DFT results

Compound, Space group, Theory, Remark, Formation energy per atom [eV/atom]
Mn3Pt4In, I4/mmm, MACE-MPA-0 (machine-learned potential), not the ground state, -0.42
Cd4Sn4S2Te5Se, P2/m, PET-OMat-S (machine-learned potential), -, -0.33
YAlCO, P6_3mc, SevenNet-l3i5 (machine-learned potential), -, -1.69
Ga3PBiSb, P3m1, PET-OMat-S (machine-learned potential), -, -0.08
Cu2Ga2SeTe3, Cm, PET-MAD-S 1.6 (machine-learned potential), -, -0.38
Cd2Zn5S4Se3, R3m, DFT-PBEsol, -, -0.68
Nb2Co2In, P4/mbm, LAK, doubtful: it includes the strain energy of another functional's geometry, 0.11
ScMnSnN, P-6m2, DFT-r2SCAN, -, -0.89